DFT results

CO2 on clean Si(100)-p(2×2) with buckled dimers, coverage 0.85 per nm², intact by rev-vdW-DF2//r2SCAN+rVV10 (remark: the same calculation in r2SCAN+rVV10 missed its lab check) => Ead (negative values indicate attraction to the surface) -1.03 eV
interstitial O at an asymmetric Σ33 GB in bcc Mo, 33.6° (-2 -13 5)/(-3 -3 2), site ranked 37 of 90 from the most stable by a learned potential, 0.72 solute atoms per nm² by RPBE (remark: not checked against measurements) => binding energy relative to the solute's most stable bulk Mo site, negative when bound -1.73 eV
wurtzite gallium(III) nitride (space group P63mc), substitutional Ge on the N site (Ge_N), net spin 1 μB at charge +4 and 2 μB at charge +3, in a metastable form at charge +4 by r2SCAN + one-dimensional multiphonon theory with HSE06 coupling (remark: it has rearranged away from the named sites; one charge is never the lowest (negative U); the same atoms are lower as another defect; the spin is unsure; a lower electronic state was found; one vibration describes it poorly; one charge would lose its carrier to a band; from an extrapolated curve; other routes probably dominate; depends on where the coupling is taken; such values missed their lab check badly, and real capture can be far faster) => direct multiphonon-emission cross section for conduction-band electron capture at 300 K, q = +4 6.7e-18 cm²
gaseous GeCl3(OiPr)⁻, doublet, anion of: trichloro(isopropoxy)germane by ωB97X-D3(BJ) => smallest germanium–chlorine internuclear separation (central atom to ligand) 2.245 angstrom, longest Ge(center)–Cl(ligand) distance 2.388 angstrom, interatomic distance d(Ge-O) 1.791 angstrom, smallest angle subtended at germanium by two bonded chlorine atoms 100 degrees, maximum Cl–Ge–Cl valence angle 150 degrees, smallest chlorine–germanium–oxygen angle 95 degrees
gas-phase reaction ZrCl3(NHiPr) → ZrCl3(NH2) + propene by ωB97M-V//PBE0-D3(BJ) (remark: not checked against measurements) => ΔH_rxn at 298 K 77.1 kJ mol⁻¹, ΔG (298 K, 1 bar) 18 kJ mol⁻¹, ΔG (500 K, 1 bar) -24 kJ mol⁻¹, ΔG (700 K, 1 bar) -66 kJ mol⁻¹
rutile TiO2 with 1 Hf for Ti in 8 formula units, (101) film clamped to the lattice of SnO2, space group P1 by r2SCAN+rVV10 (remark: not checked against measurements; for one orientation of the dopants) => fraction of O character at the top of the valence band 0.96, CBM Ti fraction 0.96
bare TiN(100) versus amorphous SiO2 with 4.1 OH per nm², initial uptake of MoOF4 after the inhibitor acetylacetone (enol) (100 Pa; a full layer wherever it stays), precursor at 10 Pa by transition-state theory on rev-vdW-DF2//r2SCAN+rVV10 (no better than guessing on published processes) (remark: this method missed its lab check on sticking probabilities; first steps on ideal surfaces, not a film's selectivity; one patch of a glass that a learned potential made; the limits are for a further step that takes 1 s or no time; the slab has a lower form; this approach missed its lab check on selectivity; uptake on TiN(100) may be too low) => lower limit of log10 of the uptake rate on TiN(100) over that on SiO2 at 250 °C -9.1, lower limit of log10 of the uptake rate on TiN(100) over that on SiO2 at 400 °C -9.7, lower limit of log10 of the uptake rate on TiN(100) over that on SiO2 at 550 °C -10.3, upper limit of lg(R_TiN(100)/R_SiO2) at T = 250 °C 0.7, upper limit of lg(R_TiN(100)/R_SiO2) at T = 400 °C -6.7, upper limit of lg(R_TiN(100)/R_SiO2) at T = 550 °C -5.6
bare Cu(111) slab, reaction [C5H7O2]* + Hf(OiPr)4 → OiPr* + [C5H7O2]Hf(OiPr)3* (Hf(OiPr)4 = tetraisopropoxohafnium) at a full inhibitor layer of acetylacetone (enol) (bound by Hacac → C5H7O2* + ½ H2; 2.7 per nm²), 1.48 nm² cell by rev-vdW-DF2//r2SCAN+rVV10 (remark: not checked against measurements; a product has no bond to the surface, and might desorb) => adsorbed-product state energy with respect to the isolated reactants -0.91 eV
pristine TiN(100), reaction [C4H10O3Si]H* + MoO2Cl2 → [C4H10O3Si]MoOCl2(OH)* at a full inhibitor layer of butyltrihydroxysilane (bound by Si(nBu)(OH)3 → SiC4H11O3* + ½ H2; 5.6 per nm²), 1.78 nm² cell by rev-vdW-DF2//r2SCAN+rVV10 (remark: not checked against measurements; a higher saddle may lie on the way) => energy of the transition state with respect to the separated reactants 2.35 eV, activation energy from the adsorbed state 2.67 eV
OH-terminated α-cristobalite SiO2(101), 4.9 single SiOH/nm², reaction O-Mo(NtBu)2(NMe2)* + H2O → O-Mo(NtBu)2(OH)* + HNMe2 (co-reactant's ligand exchange; following O-H* + Mo(NtBu)2(NMe2)2 → O-Mo(NtBu)2(NMe2)* + HNMe2; the grafted Mo is bonded to one O of the surface), 1.63 nm² cell by transition-state theory on rev-vdW-DF2//r2SCAN+rVV10 (remark: r2SCAN+rVV10 missed its lab check on barriers; the products lie above the transition state) => lg(k/s⁻¹), adsorbed state → TS, at 300 °C 8.0, lg(k/s⁻¹), adsorbed state → TS, at 400 °C 8.6
reaction of H2O with Ge(OH)3(NHGeH3) in water to give GeH3(NH2) and Ge(OH)4, undissociated molecules at 1 mol/L in pure water, no explicit solvent by LC-ωPBE-D3(BJ)/SMD//B3LYP-D4 (remark: checked against only a few measurements) => ΔG at 25 °C -10.8 kJ mol⁻¹
clean surface of InGaZnO4 in the amorphous phase, C atom (in CH3; bonded to 3 H, and to In of the surface) of reacted AlMe3 (split into C2H6Al (on O and Zn) and CH3 (on In)), coverage 0.86 per nm² by PBEsol ΔSCF on r2SCAN+rVV10 geometries (remark: its lab check passed, but had no case like this; one small patch, and a learned potential made the glass; other products may be lower) => BE(C 1s) relative to E_vac of the surface prior to adsorption (single-line experimental calibration) 289.55 eV